Simulation summary

Calculations on Pd<sub>4</sub>Ni<sub>3</sub> in No. 166 (spins alternating (11-20) planes) with GGA-PBEsol yield a largest local spin magnetic moment μ<sub>spin</sub> of 0.645 Bohr magnetons and a total energy minus that of the run with ferromagnetic starting moments of 74.08 meV per Ni atom. Calculations on alpha-Sr3P2O8 in R-3m (+0.8% biaxial strain in the (0001) plane) with GGA-PBE yield a m<sub>e</sub>* of 0.43 m₀. Calculations on Rb<sub>2</sub>NaBiCl<sub>6</sub> in No. 123 (+2% biaxial strain in the (001) plane) with DFT-LDA yield a mean atomic volume of 31.4 Å3/atom. Calculations on LiBaGaP<sub>2</sub> in No. 119 (+2% uniaxial strain along [001]) with MACE-MPA-0 (machine-learned potential) yield a mean atomic volume of 22.2 Å3/atom.